Calculated properties

HSE predicts that a sulfur substitutional on arsenic (next to 3 Ga and 1 In) in In₃Ga₄As₂Sb₅ (P1, triclinic) (1 out of 4) (remark: doubtful) has a substitution energy E_sub of 0.41 eV.